DFT results

CH₃C(O)O* + O* → CH₂C(O)O* + OH* on Mo(321) / harmonic transition-state theory on rev-vdW-DF2 (remark: this method missed its lab check on barriers) / log10(kf/s⁻¹) at 200 °C, per site at unit coverages -0.2 / log10(kf/s⁻¹) at 300 °C, per site at unit coverages 1.8 / log10(kf/s⁻¹) at 400 °C, per site at unit coverages 3.2 / log10(k_rev/s⁻¹) at 300 °C, per site at unit coverages 6.6